orthorhombic Cu<sub>3</sub>GaO<sub>6</sub> (space group Cmmm) by r2SCAN -> E<sub>f</sub> -0.90 eV atom⁻¹
NiPdGe2 (space group P21/m) by r2SCAN -> E<sub>f</sub> -0.33 eV atom⁻¹